Relaxed structures from a DFT study of these cases:
- a bilayer of MoSSe (S-Mo-Se from the bottom) on MoSSe (Se-Mo-S from the bottom) in AbA BcB stacking; at +2% biaxial strain, sites lettered from the bottom, anions in capitals
- a bilayer of MoSSe (S-Mo-Se from the bottom) on MoSSe (Se-Mo-S from the bottom) midway between AbA BcB and AbA CaC stacking; at +2% biaxial strain, sites lettered from the bottom, anions in capitals
- a bilayer of MoSSe (S-Mo-Se from the bottom) on MoSSe (Se-Mo-S from the bottom) in AbA AbA stacking; at +2% biaxial strain, sites lettered from the bottom, anions in capitals
- a bilayer of MoSSe (S-Mo-Se from the bottom) on MoSSe (Se-Mo-S from the bottom) sliding from AbA BcB to AbA CaC stacking; at +2% biaxial strain, sites lettered from the bottom, anions in capitals
- a bilayer of MoSSe (S-Mo-Se from the bottom) on MoSSe (Se-Mo-S from the bottom) with its upper layer shifted 1/6 of the cell's long diagonal from AbA AbA stacking; at +2% biaxial strain, sites lettered from the bottom, anions in capitals
- a bilayer of MoSSe (S-Mo-Se from the bottom) on MoSSe (Se-Mo-S from the bottom) with its upper layer shifted 5/12 of the cell's long diagonal from AbA AbA stacking; at +2% biaxial strain, sites lettered from the bottom, anions in capitals

They can include metastable forms, forms that only their symmetry keeps from distorting, and reference structures, such as a clean host or a free molecule. Many lattices were held, and may come from another functional.

A free-standing sheet (1 Mo, 1 S and 1 Se atoms), relaxed in r2SCAN+rVV10:
3
Lattice="2.8581 -1.6501 0 2.8581 1.6501 0 0 0 18" pbc="T T F"
S 0 0 7.411
Mo 1.905 0 8.916
Se 0 0 10.588

A free-standing sheet (2 Mo, 2 S and 2 Se atoms), relaxed in r2SCAN+rVV10:
6
Lattice="2.8581 -1.6501 0 2.8581 1.6501 0 0 0 24" pbc="T T F"
Se 0 0 6.972
Mo 1.905 0 8.644
S 0 0 10.15
S 0 0 13.85
Mo 1.905 0 15.356
Se 0 0 17.028

A free-standing sheet (2 Mo, 2 S and 2 Se atoms), relaxed in r2SCAN+rVV10 with the layers' lateral shift held:
6
Lattice="2.8581 -1.6501 0 2.8581 1.6501 0 0 0 24" pbc="T T F"
Se 0.003 0 7.113
Mo 1.906 0 8.785
S 5.713 0 10.291
S 0.956 0 13.709
Mo 2.858 0 15.215
Se 0.95 0 16.887

A free-standing sheet (2 Mo, 2 S and 2 Se atoms), relaxed in r2SCAN+rVV10:
6
Lattice="2.8581 -1.6501 0 2.8581 1.6501 0 0 0 24" pbc="T T F"
Se 0 0 7.303
Mo 1.905 0 8.975
S 0 0 10.48
S 1.905 0 13.52
Mo 3.811 0 15.025
Se 1.905 0 16.697

A free-standing sheet (2 Mo, 2 S and 2 Se atoms), relaxed in r2SCAN+rVV10 with the layers' lateral shift held:
6
Lattice="2.8581 -1.6501 0 2.8581 1.6501 0 0 0 24" pbc="T T F"
Se 5.714 0 7.274
Mo 1.905 0 8.946
S 0.002 0 10.451
S 2.38 0 13.549
Mo 4.288 0 15.054
Se 2.383 0 16.726

A free-standing sheet (2 Mo, 2 S and 2 Se atoms), relaxed in r2SCAN+rVV10 with the layers' lateral shift held:
6
Lattice="2.8581 -1.6501 0 2.8581 1.6501 0 0 0 24" pbc="T T F"
Se 0 0 7.249
Mo 1.906 0 8.922
S 0 0 10.427
S 2.858 0 13.573
Mo 4.764 0 15.078
Se 2.858 0 16.751

A free-standing sheet (1 Mo, 1 S and 1 Se atoms), relaxed in r2SCAN+rVV10:
3
Lattice="2.8381 -1.6501 0 2.8381 1.6501 0 0 0 18" pbc="T T F"
S 5.675 0 7.408
Mo 1.893 0 8.917
Se 5.676 0 10.592

A free-standing sheet (1 Mo, 1 S and 1 Se atoms), relaxed in r2SCAN+rVV10:
3
Lattice="2.8781 -1.6501 0 2.8781 1.6501 0 0 0 18" pbc="T T F"
S 0.001 0 7.415
Mo 1.917 0 8.917
Se 0.001 0 10.585

A free-standing sheet (2 Mo, 2 S and 2 Se atoms), relaxed in rev-vdW-DF2:
6
Lattice="2.8512 -1.6462 0 2.8512 1.6462 0 0 0 24" pbc="T T F"
Se 0 0 6.985
Mo 1.901 0 8.675
S 0 0 10.191
S 0 0 13.809
Mo 1.901 0 15.325
Se 0 0 17.015

A free-standing sheet (2 Mo, 2 S and 2 Se atoms), relaxed in rev-vdW-DF2 with the layers' lateral shift held:
6
Lattice="2.8512 -1.6462 0 2.8512 1.6462 0 0 0 24" pbc="T T F"
Se 0.003 0 7.121
Mo 1.901 0 8.811
S 5.699 0 10.327
S 0.954 0 13.673
Mo 2.851 0 15.189
Se 0.947 0 16.879

A free-standing sheet (2 Mo, 2 S and 2 Se atoms), relaxed in rev-vdW-DF2:
6
Lattice="2.8512 -1.6462 0 2.8512 1.6462 0 0 0 24" pbc="T T F"
Se 0 0 7.321
Mo 1.901 0 9.01
S 0 0 10.528
S 1.901 0 13.473
Mo 3.802 0 14.989
Se 1.901 0 16.679

A free-standing sheet (2 Mo, 2 S and 2 Se atoms), relaxed in rev-vdW-DF2 with the layers' lateral shift held:
6
Lattice="2.8512 -1.6462 0 2.8512 1.6462 0 0 0 24" pbc="T T F"
Se 5.701 0 7.286
Mo 1.901 0 8.976
S 0.002 0 10.492
S 2.374 0 13.508
Mo 4.277 0 15.024
Se 2.377 0 16.714

A free-standing sheet (2 Mo, 2 S and 2 Se atoms), relaxed in rev-vdW-DF2 with the layers' lateral shift held:
6
Lattice="2.8512 -1.6462 0 2.8512 1.6462 0 0 0 24" pbc="T T F"
Se 0 0 7.261
Mo 1.901 0 8.951
S 0 0 10.467
S 2.852 0 13.533
Mo 4.752 0 15.049
Se 2.851 0 16.739

A free-standing sheet (1 Mo, 1 S and 1 Se atoms), relaxed in rev-vdW-DF2:
3
Lattice="2.8512 -1.6462 0 2.8512 1.6462 0 0 0 24" pbc="T T F"
S 0 0 10.397
Mo 1.901 0 11.913
Se 0 0 13.603

A free-standing sheet (1 Mo, 1 S and 1 Se atoms), relaxed in rev-vdW-DF2:
3
Lattice="2.8313 -1.6462 0 2.8313 1.6462 0 0 0 18" pbc="T T F"
S 5.662 0 7.393
Mo 1.889 0 8.913
Se 5.662 0 10.607

A free-standing sheet (1 Mo, 1 S and 1 Se atoms), relaxed in rev-vdW-DF2:
3
Lattice="2.8712 -1.6462 0 2.8712 1.6462 0 0 0 18" pbc="T T F"
S 0.001 0 7.401
Mo 1.913 0 8.913
Se 0.001 0 10.599

A free-standing sheet (2 Mo, 2 S and 2 Se atoms), relaxed in optB86b-vdW:
6
Lattice="2.8491 -1.6449 0 2.8491 1.6449 0 0 0 24" pbc="T T F"
Se 0 0 6.981
Mo 1.899 0 8.671
S 0 0 10.188
S 0 0 13.812
Mo 1.899 0 15.329
Se 0 0 17.019

A free-standing sheet (2 Mo, 2 S and 2 Se atoms), relaxed in optB86b-vdW with the layers' lateral shift held:
6
Lattice="2.8491 -1.6449 0 2.8491 1.6449 0 0 0 24" pbc="T T F"
Se 0.003 0 7.114
Mo 1.9 0 8.804
S 5.694 0 10.321
S 0.953 0 13.679
Mo 2.849 0 15.196
Se 0.947 0 16.886

A free-standing sheet (2 Mo, 2 S and 2 Se atoms), relaxed in optB86b-vdW:
6
Lattice="2.8491 -1.6449 0 2.8491 1.6449 0 0 0 24" pbc="T T F"
Se 0 0 7.31
Mo 1.899 0 9
S 0 0 10.518
S 1.899 0 13.483
Mo 3.799 0 14.999
Se 1.899 0 16.69

A free-standing sheet (2 Mo, 2 S and 2 Se atoms), relaxed in optB86b-vdW with the layers' lateral shift held:
6
Lattice="2.8491 -1.6449 0 2.8491 1.6449 0 0 0 24" pbc="T T F"
Se 5.696 0 7.277
Mo 1.899 0 8.967
S 0.002 0 10.484
S 2.373 0 13.516
Mo 4.274 0 15.032
Se 2.375 0 16.723

A free-standing sheet (2 Mo, 2 S and 2 Se atoms), relaxed in optB86b-vdW with the layers' lateral shift held:
6
Lattice="2.8491 -1.6449 0 2.8491 1.6449 0 0 0 24" pbc="T T F"
Se 0 0 7.252
Mo 1.9 0 8.943
S 0 0 10.46
S 2.849 0 13.54
Mo 4.749 0 15.057
Se 2.849 0 16.748

A free-standing sheet (1 Mo, 1 S and 1 Se atoms), relaxed in optB86b-vdW:
3
Lattice="2.8491 -1.6449 0 2.8491 1.6449 0 0 0 24" pbc="T T F"
S 0 0 10.397
Mo 1.899 0 11.913
Se 0 0 13.603

A free-standing sheet (1 Mo, 1 S and 1 Se atoms), relaxed in optB86b-vdW:
3
Lattice="2.8291 -1.6449 0 2.8291 1.6449 0 0 0 18" pbc="T T F"
S 5.657 0 7.393
Mo 1.888 0 8.913
Se 5.658 0 10.607

A free-standing sheet (1 Mo, 1 S and 1 Se atoms), relaxed in optB86b-vdW:
3
Lattice="2.869 -1.6449 0 2.869 1.6449 0 0 0 18" pbc="T T F"
S 0.001 0 7.4
Mo 1.911 0 8.913
Se 0.001 0 10.599

A free-standing sheet (2 Mo, 2 S and 2 Se atoms), relaxed in LDA:
6
Lattice="2.8104 -1.6226 0 2.8104 1.6226 0 0 0 24" pbc="T T F"
Se 0 0 7.015
Mo 1.874 0 8.688
S 0 0 10.189
S 0 0 13.811
Mo 1.874 0 15.312
Se 0 0 16.985

A free-standing sheet (2 Mo, 2 S and 2 Se atoms), relaxed in LDA with the layers' lateral shift held:
6
Lattice="2.8104 -1.6226 0 2.8104 1.6226 0 0 0 24" pbc="T T F"
Se 0.003 0 7.175
Mo 1.874 0 8.848
S 5.618 0 10.349
S 0.94 0 13.651
Mo 2.81 0 15.152
Se 0.934 0 16.825

A free-standing sheet (2 Mo, 2 S and 2 Se atoms), relaxed in LDA:
6
Lattice="2.8104 -1.6226 0 2.8104 1.6226 0 0 0 24" pbc="T T F"
Se 0 0 7.42
Mo 1.874 0 9.092
S 0 0 10.595
S 1.874 0 13.405
Mo 3.747 0 14.907
Se 1.874 0 16.58

A free-standing sheet (2 Mo, 2 S and 2 Se atoms), relaxed in LDA with the layers' lateral shift held:
6
Lattice="2.8104 -1.6226 0 2.8104 1.6226 0 0 0 24" pbc="T T F"
Se 5.619 0 7.381
Mo 1.874 0 9.054
S 0.002 0 10.556
S 2.341 0 13.444
Mo 4.216 0 14.946
Se 2.343 0 16.619

A free-standing sheet (2 Mo, 2 S and 2 Se atoms), relaxed in LDA with the layers' lateral shift held:
6
Lattice="2.8104 -1.6226 0 2.8104 1.6226 0 0 0 24" pbc="T T F"
Se 5.62 0 7.35
Mo 1.874 0 9.023
S 0.001 0 10.524
S 2.811 0 13.476
Mo 4.684 0 14.977
Se 2.81 0 16.65

A free-standing sheet (1 Mo, 1 S and 1 Se atoms), relaxed in LDA:
3
Lattice="2.8104 -1.6226 0 2.8104 1.6226 0 0 0 24" pbc="T T F"
S 0 0 10.413
Mo 1.874 0 11.914
Se 0 0 13.587

A free-standing sheet (1 Mo, 1 S and 1 Se atoms), relaxed in LDA:
3
Lattice="2.7907 -1.6226 0 2.7907 1.6226 0 0 0 18" pbc="T T F"
S 5.581 0 7.409
Mo 1.862 0 8.914
Se 5.581 0 10.591

A free-standing sheet (1 Mo, 1 S and 1 Se atoms), relaxed in LDA:
3
Lattice="2.8301 -1.6226 0 2.8301 1.6226 0 0 0 18" pbc="T T F"
S 0.001 0 7.417
Mo 1.885 0 8.914
Se 0.001 0 10.583

A free-standing sheet (2 Mo, 2 S and 2 Se atoms), relaxed in r2SCAN+rVV10 with the layers' lateral shift held:
6
Lattice="2.8581 -1.6501 0 2.8581 1.6501 0 0 0 24" pbc="T T F"
Se 2.858 1.646 7.192
Mo 1.906 -0.001 8.864
S 2.858 -1.646 10.369
S 2.858 0.408 13.631
Mo 4.764 0.413 15.136
Se 2.858 0.416 16.808
